Simulation summary

ωB97M-V without VV10//ωB97X-D3(BJ) gives gaseous HfF3(NH3) (name: amminetrifluorohafnium) a μ_tot of 5.64 D. scalar-relativistic r2SCAN predicts that an isolated pair of neutral B and W atoms (lowest electronic state found, positive if the W end is positive) has a μ(R = 1 Å) of 0.92 D, a μ(R = 1.1 Å) of 2.58 D, a μ(R = 1.2 Å) of 3.17 D, a μ(R = 1.3 Å) of 2.87 D, a μ(R = 1.4 Å) of 3.13 D and a μ(R = 1.5 Å) of 3.24 D. ωB97X-D3(BJ) predicts that gaseous Mo(C6H6)(CO)2 has a μ_tot of 3.94 D. scalar-relativistic r2SCAN predicts that a single gas-phase pair of neutral Co and Sn atoms (lowest electronic state found, positive if the Sn end is positive) has a μ(R = 0.7 Å) of -1.34 D, a μ(R = 0.8 Å) of -0.21 D, a μ(R = 0.9 Å) of 0.41 D, a μ(R = 1 Å) of -0.26 D, a μ(R = 1.1 Å) of -0.87 D and a μ(R = 1.2 Å) of -0.88 D. ωB97M-V without VV10//ωB97X-D3(BJ) gives gaseous Ni(CO)3(NCMe) (name: (acetonitrile)tricarbonylnickel) a μ_tot of 6.92 D. PBE0-D3(BJ) predicts that gaseous CF3Cl has a molecular dipole of 0.37 D, an energy of the highest-lying occupied molecular orbital of -10.08 eV, a theoretical frontier orbital energy gap of 9.79 eV, an E_ZPE of 39.8 kJ/mol, a standard molar entropy at 298 K of 285 J/(mol K) and a strongest IR band position (harmonic) of 1232 cm-1. ωB97M-V without VV10//ωB97X-D3(BJ) predicts that gaseous GaMe(SMe) (name: (methanethiolato)(methyl)gallium) has a μ_tot of 1.29 D. ωB97M-V without VV10//ωB97X-D3(BJ) gives gaseous Nb(NtBu)F2 (name: (tert-butylimido)difluoroniobium) a μ_tot of 1.53 D. PBE0-D3(BJ) gives gaseous ZnCl2(py) (py: pyridine) a molecular dipole of 8.32 D, an energy of the highest-lying occupied molecular orbital of -8.05 eV, a theoretical frontier orbital energy gap of 5.76 eV, an E_ZPE of 246.1 kJ/mol, a standard molar entropy at 298 K of 411 J/(mol K) and a strongest IR band position (harmonic) of 433 cm-1. ωB97X-D3(BJ) predicts that gaseous MoO2(HCOO)F has a μ_tot of 3.59 D. scalar-relativistic r2SCAN predicts that a single gas-phase pair of neutral Rb and Te atoms (lowest electronic state found, positive if the Te end is positive) has a μ(R = 0.7 Å) of -3.32 D, a μ(R = 0.8 Å) of -3.05 D, a μ(R = 0.9 Å) of -3.19 D, a μ(R = 1 Å) of -3.48 D, a μ(R = 1.1 Å) of -3.69 D and a μ(R = 1.2 Å) of -3.71 D. ωB97X-D3(BJ) gives gaseous MoH2Br4 a μ_tot of 0.30 D. scalar-relativistic r2SCAN predicts that an isolated pair of neutral Y and In atoms (lowest electronic state found, positive if the In end is positive) has a μ(R = 2.2 Å) of -2.58 D, a μ(R = 2.4 Å) of -1.57 D and a μ(R = 2.6 Å) of -1.80 D. PBE0-D3(BJ) predicts that gaseous Rh(acac)(cod) (acac: acetylacetonato, cod: 1,5-cyclooctadiene) has a molecular dipole of 0.66 D, an energy of the highest-lying occupied molecular orbital of -5.79 eV, a theoretical frontier orbital energy gap of 4.77 eV, an E_ZPE of 779.6 kJ/mol, a standard molar entropy at 298 K of 527 J/(mol K) and a strongest IR band position (harmonic) of 1645 cm-1. PBE0-D3(BJ) predicts that gaseous Ti(SiMe3)(NMe2)3 has a molecular dipole of 2.39 D, an energy of the highest-lying occupied molecular orbital of -5.59 eV, a theoretical frontier orbital energy gap of 5.01 eV, an E_ZPE of 935.8 kJ/mol, a standard molar entropy at 298 K of 662 J/(mol K) and a strongest IR band position (harmonic) of 2978 cm-1. scalar-relativistic r2SCAN predicts that a single gas-phase pair of neutral Kr and Tc atoms (lowest electronic state found, positive if the Tc end is positive) has a μ(R = 0.7 Å) of -1.82 D, a μ(R = 0.8 Å) of -1.64 D, a μ(R = 0.9 Å) of -0.55 D, a μ(R = 1 Å) of -1.35 D, a μ(R = 1.1 Å) of -0.59 D and a μ(R = 1.2 Å) of -0.42 D. scalar-relativistic r2SCAN gives a single gas-phase pair of neutral F and Ti atoms (lowest electronic state found, positive if the Ti end is positive) a μ(R = 0.4 Å) of 1.25 D, a μ(R = 0.45 Å) of 1.19 D, a μ(R = 0.5 Å) of 1.19 D, a μ(R = 0.6 Å) of 0.47 D, a μ(R = 0.7 Å) of -0.67 D and a μ(R = 0.8 Å) of -2.14 D. ωB97X-D3(BJ) predicts that gaseous Si(OH)(OSiH3)2(OCH2CH3) has a μ_tot of 1.54 D. ωB97M-V without VV10//ωB97X-D3(BJ) gives gaseous ZrCpCl3 (name: trichloro(cyclopentadienyl)zirconium) a μ_tot of 4.26 D. PBE0-D3(BJ) predicts that gaseous PCl2(OEt) has a molecular dipole of 2.35 D, an energy of the highest-lying occupied molecular orbital of -7.92 eV, a theoretical frontier orbital energy gap of 7.04 eV, an E_ZPE of 196.5 kJ/mol, a standard molar entropy at 298 K of 376 J/(mol K) and a strongest IR band position (harmonic) of 1084 cm-1. PBE0-D3(BJ) predicts that gaseous Sn(OH)2 has a molecular dipole of 2.50 D, an energy of the highest-lying occupied molecular orbital of -7.54 eV, a theoretical frontier orbital energy gap of 5.51 eV, an E_ZPE of 68.7 kJ/mol, a standard molar entropy at 298 K of 297 J/(mol K) and a strongest IR band position (harmonic) of 582 cm-1. scalar-relativistic r2SCAN predicts that a single gas-phase pair of neutral Zn and Tc atoms (lowest electronic state found, positive if the Tc end is positive) has a μ(R = 0.3 Å) of -0.84 D, a μ(R = 0.35 Å) of 0.39 D, a μ(R = 0.4 Å) of 1.37 D, a μ(R = 0.45 Å) of 1.45 D, a μ(R = 0.5 Å) of 4.13 D and a μ(R = 0.6 Å) of 4.07 D. ωB97X-D3(BJ) predicts that gaseous CH3C(O)OSiH2NHSiH2NH2 has a μ_tot of 2.27 D. PBE0-D3(BJ) predicts that gaseous Ge(tBu)Cl3 has a molecular dipole of 3.42 D, an energy of the highest-lying occupied molecular orbital of -8.45 eV, a theoretical frontier orbital energy gap of 7.13 eV, an E_ZPE of 330.8 kJ/mol, a standard molar entropy at 298 K of 439 J/(mol K) and a strongest IR band position (harmonic) of 428 cm-1. PBE0-D3(BJ) gives gaseous HfCl3(NHMe) a molecular dipole of 3.00 D, an energy of the highest-lying occupied molecular orbital of -7.72 eV, a theoretical frontier orbital energy gap of 6.17 eV, an E_ZPE of 149.6 kJ/mol, a standard molar entropy at 298 K of 427 J/(mol K) and a strongest IR band position (harmonic) of 494 cm-1. rev-vdW-DF2 gives gaseous Rh(C6H10O)(C5H5) (C6H10O has SMILES C=CCOCC=C) (from the crystal with space group P21/c, 4 formula units per primitive cell, hypothetical packing copied from the Co analogue) a total dipole moment μ_tot of 2.05 D and a mean distance between bonded rhodium and carbon atoms of 2.197 Å. scalar-relativistic r2SCAN gives a single gas-phase pair of neutral Mn and Cd atoms (lowest electronic state found, positive if the Cd end is positive) a μ(R = 1.3 Å) of -1.04 D, a μ(R = 1.4 Å) of -2.01 D, a μ(R = 1.5 Å) of -0.55 D, a μ(R = 1.6 Å) of -0.57 D, a μ(R = 1.8 Å) of -0.63 D and a μ(R = 2 Å) of -0.68 D. ωB97M-V without VV10//ωB97X-D3(BJ) predicts that gaseous Ta(NEt)F3 (name: (ethylimido)trifluorotantalum) has a μ_tot of 1.44 D. PBE0-D3(BJ) predicts that gaseous Zr(SiH3)Cl3 has a molecular dipole of 0.52 D, an energy of the highest-lying occupied molecular orbital of -7.69 eV, a theoretical frontier orbital energy gap of 4.84 eV, an E_ZPE of 71.8 kJ/mol, a standard molar entropy at 298 K of 406 J/(mol K) and a strongest IR band position (harmonic) of 827 cm-1. scalar-relativistic r2SCAN predicts that a single gas-phase pair of neutral He and Co atoms (lowest electronic state found, positive if the Co end is positive) has a μ(R = 1.2 Å) of -0.56 D, a μ(R = 1.3 Å) of -1.06 D, a μ(R = 1.4 Å) of -2.26 D, a μ(R = 1.5 Å) of -2.11 D, a μ(R = 1.6 Å) of -1.94 D and a μ(R = 1.8 Å) of -1.61 D. PBE0-D3(BJ) predicts that gaseous [MgF2]2 has a molecular dipole of 0.03 D, an energy of the highest-lying occupied molecular orbital of -9.97 eV, a theoretical frontier orbital energy gap of 8.09 eV, an E_ZPE of 26.3 kJ/mol, a standard molar entropy at 298 K of 354 J/(mol K) and a strongest IR band position (harmonic) of 770 cm-1. ωB97M-V without VV10//ωB97X-D3(BJ) gives gaseous BCl3(NH3) (name: amminetrichloroboron) a μ_tot of 5.98 D.